Computed values

Q: What does HSE06 hybrid DFT give for a near-interfacial O_i defect in the SiO2-on-4H-SiC(11-20) structure (amorphous SiO2 layer, 0.8 Å away from interface 1, bonded to 2 silicon atom(s) when the charge is 0 and 2 when it is -2) (remark: one site in one model; its rebonding leaves an atom further out short of a bond; its depth differs with its charge; this method missed its lab check)?
A: The C-13 Fermi contact hyperfine constant A_iso of the most spin-polarized atom, charge state -1 is 96.2 MHz.